HSE06 (partly with r2SCAN force constants) + T-matrix predicts that Hf on Ge's site in rutile GeO2 (P42/mnm) (neutral) (remark: not checked against measurements) has a f_res,min from the phonon scattering phase shifts, sharp or broad resonance of 2.1 THz.

optB88-vdW on rev-vdW-DF2 geometries predicts that an ordered monolayer of the carboxylic acid C9H18O2 (R-COOH → RCOO* + ½ H2, R = octyl) on bare Cu(110) (3.72 molecules per nm², 1 per cell) (remark: not checked against measurements; a thicker slab binds a little more weakly) has a SAM formation energy per molecule vs the unfunctionalized surface and gas-phase precursor (negative if exothermic) of -2.08 eV.

rev-vdW-DF2 gives the reaction Si2H6* → SiH3SiH2* + H* on Si-terminated tetragonal MoSi2(112) precovered with 9.7 CO per nm² (surface cell area 1.24 nm²) (remark: this method missed its lab check on clean surfaces' barriers; the layer has a lower arrangement that the search missed; the surface itself rearranges; the layer rearranges into a higher form than its reference, and a lower one may exist; may include a further rebuilding of the surface; a lower path may have been missed; any barrier to entering the layer is left out; the top lies below the separated reactants or products) a TS energy vs. gas-phase reactant of -0.02 eV.

DD-r2SCAN gives the Fe–Zn complex (Fe_Ga–Zn_Ga) in β-Ga2O3 (C2/m, #12) (global-minimum configuration found for each charge state) (remark: not checked against measurements) a relaxation volume in charge state 0 of 1.8 Å3.

DFT-r2SCAN predicts that brittle cleavage parallel to the (010) crystallographic plane of orthorhombic Si2N2O (Cmc21, #36) (sinoite, axes with c < b < a, cut at a 1.37 Å gap between atomic planes, both slabs ending in N) has a cohesive stress at a rigid separation of 1.4 Å of 20.0 GPa, a cohesive stress at a rigid separation of 1.9 Å of 7.58 GPa, a cohesive stress at a rigid separation of 2.6 Å of 2.13 GPa and a cohesive stress at a rigid separation of 3.6 Å of 0.42 GPa.

LAK on r2SCAN geometries gives a Ga atom (bonded to 4 O at 1.83 to 1.87 Å) in amorphous ternary oxide containing gallium and zinc in a mole ratio of 1 to 1 (quenched structure 8, no defects) (remark: such values missed their lab check; a learned potential made the glass) a NQCC C_Q for Ga-71 of 19.5 MHz.

RPBE predicts that Ru self-diffusion along the coincidence interface of Ru(0001) with Al-terminated α-Al2O3(0001) (3:1 coincidence cell, rotation angle 30°, Al2O3 strained by -1.6% and -1.6%) (remark: the same calculation in r2SCAN missed its lab check; an idealized interface; the cell's two interfaces act on each other across the thin layer) has a Ru self-interstitial migration energy along [2-1-10] of 1.45 eV and a Ru self-interstitial migration energy along [01-10] of 1.45 eV.

CCSD(T)//ωB97X-D3(BJ) gives gaseous TeMe(OtBu) (name: (tert-butoxo)(methyl)tellurium) (remark: not checked against measurements) a vertical ionization energy of 7.80 eV, an adiabatic ionization energy of 7.50 eV, an AEA of 0.52 eV and a negative-ion vertical detachment energy of 1.51 eV.

DFT-r2SCAN gives a freestanding (110) thin film (t = 0.64 nm) of cubic HfN (Fm-3m, #225) (4-layer slab) (remark: magnetic here, unlike the bulk, perhaps spuriously) a relaxed d_1,2 (top layer = 1) of 1.471 Å, a relaxed d_2,3 (top layer = 1) of 1.702 Å and a relaxed d_3,4 (top layer = 1) of 1.471 Å.

transition-state theory on PBEsol with r2SCAN+rVV10's prefactor gives an isolated Ga atom adsorbed on the basal plane of single-layer 1T-SnS2 (remark: the same calculation in r2SCAN+rVV10 missed its lab check on barriers) a k_hop per path along the easiest direction (T = 25 °C) of 1.5e+09 s⁻¹, a k_hop per path along the easiest direction (T = 100 °C) of 6.2e+09 s⁻¹, a k_hop per path along the easiest direction (T = 250 °C) of 3e+10 s⁻¹ and a k_hop per path along the easiest direction (T = 400 °C) of 7.4e+10 s⁻¹.

B3LYP-D4/C-PCM predicts that the second transition state in the aqueous cleavage of the Si-Si bond of SiHF2-SiH3 (a cluster model of silicon) by water (helped by NH3) (3 further explicit waters, etchant at 1 mol/L, associative path; at this point: Si-Si breaks) has a silicon–silicon separation along the bond to the leaving group of 3.102 Å and a magnitude of the imaginary frequency ν‡ of 102 cm^-1.

r2SCAN+rVV10 on rescaled r2SCAN geometries gives interstitial Br in TiSi (Pnma) (most stable site, Br taken from HBr with release of H2) (remark: not checked against measurements; the lowest interstitial has a host atom off its site, which may take a high barrier to reach; in the undisturbed crystal it would dissolve less, bind to vacancies more strongly and perhaps move faster; the small cell strains the interstitial, raising its energy) a solution energy E_sol excluding zero-point energy of 6.91 eV and a solution energy with zero-point vibrational energy (ZPVE) evaluated at the r2SCAN level of 6.93 eV.

r2SCAN ΔSCF on r2SCAN+rVV10 geometries predicts that a Cl atom (bonded to Hf, and to Si of the surface; Cl-Hf 2.69 Å, Cl-surface Si 2.26 Å) of intact adsorbed HfCp2Cl2 on surface of dried amorphous SiO2, with exposed Si atoms under strain and 1.4 free OH per square nanometre (adsorbate coverage of 0.69 per nm²) (remark: its lab check passed, but had no case like this; one small patch, and a learned potential made the glass; the surface is metastable, as it has a lower form) has a Cl 2p3/2 BE (vs. E_vac of the adsorbate-free surface, one-point calibration to experiment) of 205.60 eV.

LAK on r2SCAN geometries predicts that a Ga atom (bonded to 5 O; 3.91 Å from the defect) at an O vacancy holding two H (charge +2; as one H on metal and a hydroxyl; the missing O was bonded to 2 In and 2 Ga; nearest metals Ga at 1.7 Å, In at 2.3 Å, In at 2.4 Å, Ga at 2.6 Å and In at 3.5 Å) in amorphous In-Ga-Zn oxide (In:Ga:Zn = 3:2:1) (remark: such values missed their lab check; a learned potential made the glass) has a NQCC C_Q for Ga-71 of -10.9 MHz.

HSE06 on r2SCAN geometries predicts that an O atom (bonded to 3 In; 3.45 Å from the defect) at an O vacancy (charge 0; the missing O was bonded to 4 In; nearest metals In at 1.8 Å, In at 1.9 Å, In at 2.4 Å, In at 2.5 Å and Ga at 3.5 Å) in amorphous ternary oxide containing indium and gallium in a mole ratio of 2 to 1 (remark: such values missed their lab check; a learned potential made the glass) has a C_Q(¹⁷O) of 3.66 MHz.

DLPNO-CCSD(T)/CBS//B3LYP-D4 plus ωB97M-V/SMD solvation gives the aqueous Si(OH)F2-GeH3 + F⁻ reaction (Si–Ge cleavage, SiGe cluster model) (3 extra explicit H2O, [etchant] = 1 M, associative pathway) (remark: this method missed its lab check; ωB97M-V's barriers for Ge and SiGe are far above those from measured etch rates) a Gibbs energy of activation at 25 °C taken as the largest increase from the reactants or any preceding minimum of 47.2 kJ/mol and a log10(k_Eyring/s⁻¹) per bond at 25 °C with 1 mol/L etchant of 4.5.